Compound & Symmetry & Functional & Result \\
\hline
cubic U$_{3}$PbCs$_{4}$S$_{12}$ & Im-3m & r2SCAN+rVV10 & electron density of states mass 8.1 m_e; effective density of conduction states at 300 K 5.8e+20 per cm³; distance to the next conduction band 0.00 eV; hole mass 0.67 m_e; hole density of states mass 3.3 m_e; effective density of valence states at 300 K 1.5e+20 per cm³ \\
monoclinic Sc$_{2}$TbLi$_{3}$Se$_{6}$ & C2/m & r²SCAN & electron density of states mass 1.3 m_e; effective density of conduction states at 300 K 3.8e+19 per cm³; distance to the next conduction band 0.30 eV; hole mass 0.78 m_e; hole density of states mass 2.3 m_e; effective density of valence states at 300 K 8.6e+19 per cm³ \\
rhombohedral EuTiB$_{2}$O$_{6}$ & R-3 & r²SCAN & electron density of states mass 4.2 m_e; effective density of conduction states at 300 K 2.1e+20 per cm³; distance to the next conduction band of its spin 0.00 eV; distance to the conduction bottom of the other spin 0.31 eV; hole mass 27 m_e; hole density of states mass 22 m_e \\
monoclinic Tl$_{3}$Cs$_{2}$F$_{5}$ & C2/m & r²SCAN & electron density of states mass 1.2 m_e; effective density of conduction states at 300 K 3.5e+19 per cm³; distance to the next conduction band 0.47 eV; hole mass 2.3 m_e; hole density of states mass 4.6 m_e; effective density of valence states at 300 K 2.5e+20 per cm³ \\
NiPt2F8 & C2/m & r2SCAN+U & electron density of states mass 6.0 m_e; effective density of conduction states at 300 K 3.7e+20 per cm³; distance to the next conduction band of its spin 0.10 eV; hole mass 5.9 m_e; hole density of states mass 5.5 m_e; effective density of valence states at 300 K 3.2e+20 per cm³ \\
rhombohedral AuK$_{2}$Cs$_{3}$Sb$_{2}$ & R-3m & r2SCAN+rVV10 & electron density of states mass 0.89 m_e; effective density of conduction states at 300 K 2.1e+19 per cm³; distance to the next conduction band 0.00 eV; hole mass 1.4 m_e; hole density of states mass 4.0 m_e; effective density of valence states at 300 K 2e+20 per cm³ \\
hexagonal lithium iodide & - & r2SCAN+rVV10 & electron density of states mass 0.35 m_e; effective density of conduction states at 300 K 5.2e+18 per cm³; distance to the next conduction band 1.07 eV; hole mass 1.9 m_e; hole density of states mass 3.0 m_e; effective density of valence states at 300 K 1.3e+20 per cm³ \\
rhombohedral Ge$_{2}$O$_{3}$ & R-3 & r2SCAN+rVV10 & electron density of states mass 4.6 m_e; effective density of conduction states at 300 K 2.5e+20 per cm³; distance to the next conduction band 0.50 eV; hole mass 0.72 m_e; hole density of states mass 0.71 m_e; effective density of valence states at 300 K 1.5e+19 per cm³ \\
rhombohedral Cu$_{3}$Fr$_{3}$As$_{2}$ & R-3m & r2SCAN+rVV10 & electron density of states mass 1.3 m_e; effective density of conduction states at 300 K 3.5e+19 per cm³; distance to the next conduction band 0.00 eV; hole mass 1.2 m_e; hole density of states mass 2.8 m_e; effective density of valence states at 300 K 1.2e+20 per cm³ \\
rhombohedral AlCsH & R-3m & r2SCAN+rVV10 & electron density of states mass 0.079 m_e; effective density of conduction states at 300 K 5.5e+17 per cm³; distance to the next conduction band 1.80 eV; hole mass 0.57 m_e; hole density of states mass 1.8 m_e; effective density of valence states at 300 K 6e+19 per cm³ \\
trigonal Ti$_{4}$Mg$_{2}$O$_{9}$ & P-3c1 & r2SCAN+U & electron density of states mass 10 m_e; effective density of conduction states at 300 K 8.2e+20 per cm³; distance to the next conduction band of its spin 0.00 eV; distance to the conduction bottom of the other spin 0.29 eV; hole mass 5.5 m_e; hole density of states mass 4.7 m_e \\
orthorhombic GaLi$_{3}$Fr$_{2}$O$_{4}$ & Ibam & r²SCAN & electron density of states mass 0.33 m_e; effective density of conduction states at 300 K 4.7e+18 per cm³; distance to the next conduction band 0.72 eV; hole mass 4.9 m_e; hole density of states mass 9.3 m_e; effective density of valence states at 300 K 7.2e+20 per cm³ \\